DFT results

tetragonal Ba₂Au₅SbAs₂ (P4̄m2) by PET-OMat-S (machine-learned potential) => elastic tensor component C44 13.74 GPa, highest Gamma-point phonon wavenumber of the calculated cell 151.9 cm-1, ν (Hill average) 0.410, polycrystalline longitudinal elastic wave velocity vl 2.741 km/s, aggregate shear-wave velocity VS 1.068 km/s, Debye temperature from elastic constants 121.6 K
AlB2-type VB₂ (P6/mmm), La_V center, 1/8 substitution by optPBE-vdW => N(E) within ~0.4 eV of EF 0.515 states/eV per atom